Computed values

* Al5P2As2Sb [C2], on the lattice of Ga5P2As2Sb: MACE-MPA-0 (machine-learned potential) bulk modulus 77 GPa
* GeSnS2Se2 [Cm]: r2SCAN+D3(BJ) volume 23.0 Å³ per atom
* Pb3SSe2 [P-3m1], -1.5% biaxial strain in the (0001) plane: PET-MAD-S 1.6 (machine-learned potential) energy relative to the unstrained cell 2.523 meV/atom, mean in-plane stress, positive in tension -0.952 GPa
* CoPdAu2Sn4 [C2/m], -2.4% biaxial strain in the (100) plane: SG4 computed band gap 0.00 eV
* TiVCr2N4 [Pmm2], at 4.5 GPa: PBEsol (remark: doubtful: two programs disagree under PBEsol) reflectance at 589 nm 57.04 %, extinction coefficient at 589 nm 3.362, extinction coefficient at 193 nm 1.961
* CoRh [Pnma]: r2SCAN magnetic moment 1.46 μB per atom
* Sr5Bi2OS [P4/mmm]: SevenNet-0 (machine-learned potential) volume 32.0 Å³ per atom
* CdSn2Se3 [I4/mmm]: r2SCAN formation energy -0.48 eV per atom
* ScMnAsO [P4/nmm], spins parallel: r2SCAN (remark: doubtful) magnetic moment 0.49 μB per atom
* La2Ir4GaGe3 [P-4m2]: PBEsol density of states within about 0.2 eV of the Fermi level 0.613 states/eV per atom
* Ta4Nb7 [P-1], -1.5% biaxial strain in the (001) plane: r2SCAN density of states within about 0.4 eV of the Fermi level 1.343 states/eV per atom, energy relative to the unstrained cell 4.926 meV/atom, mean in-plane stress, positive in tension -2.874 GPa
* ZrTaNb [P3m1], -3.6% biaxial strain in the (0001) plane, other dimensions held: PBEsol reflectance at 589 nm 66.15 %, refractive index at 589 nm 2.046, extinction coefficient at 589 nm 3.860, refractive index at 193 nm 1.146, extinction coefficient at 193 nm 3.060
* CaRuCuSi2 [F222], F222 order: vdW-DF2 density of states within about 0.4 eV of the Fermi level 0.469 states/eV per atom
* Ru4NiCu3Al8 [Amm2], -0.5% biaxial strain in the (010) plane: PBEsol density of states within about 0.4 eV of the Fermi level 0.356 states/eV per atom, energy relative to the unstrained cell 0.632 meV/atom, mean in-plane stress, positive in tension -1.456 GPa
* SnGeP4Te8 [C2/m], on the lattice of SnGeAs4Te8: HSE06 (remark: doubtful: a control may not isolate what it is meant to, or may not be quite as described) computed band gap 0.38 eV
* W2CoPtNi2 [P4mm]: PBEsol magnetic moment 0.19 μB per atom